First-principles data

* amorphous InGaZnO4 (cooled at 270 K/ps), In atom (neighbours O at 2.04, 2.10, 2.23, 2.29, 2.33 and 2.63 Å; nearest metal Ga at 2.92 Å; 3.8 Å from the defect) at an O vacancy (charge +2; the missing O was bonded to 1 In, 1 Ga and 1 Zn; nearest metals Ga at 1.7 Å, Zn at 2.4 Å, In at 2.9 Å, Zn at 3.1 Å and In at 3.6 Å): HSE06 ΔSCF on r2SCAN geometries (remark: not checked against measurements; a learned potential made the glass; the structure isn't a minimum in HSE06; without the cell's charged background, about 0.2 eV higher per unit of positive charge) In 3d binding energy relative to the average for indium in the defect-free film 0.36 eV